MoCp(CO)2(NO) adsorbed on Mo(110) precovered with 9.1 CO per nm², lateral cell area: 1.75 nm² by optB88-vdW//rev-vdW-DF2 (remark: the same calculation in rev-vdW-DF2 missed its lab check on clean surfaces; an adsorbed state may be short-lived) => adsorption energy (negative if bound) -4.95 eV